DFT results

## L10 TiAl(111) under a thin melt-quenched Al2O3 layer, layer of 49 atoms per nm², mean of 2 samples, 111 Å² surface cell
r2SCAN + Boltzmann transport results
remark: this method missed its lab check on pure metals; a learned potential made the layer
surface diffuseness 1 − p (0 = fully specular): 0.899
(ρ_film − ρ0)·t/2 for a thick film with two identical surfaces, averaged over current directions: 16.40 μΩ cm nm
resistivity increase due to surface scattering times film thickness, per surface, for thick films carrying current along [1-10]: 11.63 μΩ cm nm
resistivity increase due to surface scattering times film thickness, per surface, for thick films carrying current along [11-2]: 21.17 μΩ cm nm

## gas-phase dissociation SiBr(NMe2)3⁺ → SiBr(NMe2)2⁺ + NMe2
ωB97M-V//ωB97X-D3(BJ) results
remark: not checked against measurements
dissociation energy D_0: 2.26 eV